Calculated properties

Calculations on P_S in 1T-HfS₂ (under the most favourable growth conditions for the dopant, Δμ_P = 0 eV and Δμ_S = -1.04 eV relative to the elemental phases) with r2SCAN+rVV10 with HSE06 band edges (remark: not checked against measurements) yield a formation energy in the +3 charge state with the Fermi level at the valence band maximum of 0.90 eV, a formation energy in the +2 charge state with the Fermi level at the valence band maximum of 1.31 eV, a formation energy in the 0 charge state with the Fermi level at the valence band maximum of 1.88 eV, a formation energy in the -1 charge state with the Fermi level at the valence band maximum of 2.46 eV and an E_form (EF at midgap) of 1.53 eV.